Calculated properties

Calculations on monoclinic ordered LiTlS$_{0.5}$Te$_{1.5}$ (C2) (-1% biaxial strain in the (001) plane) with HSE06 (remark: without LO-TO splitting) yield a highest-frequency Γ mode without LO–TO splitting of 373 cm⁻¹.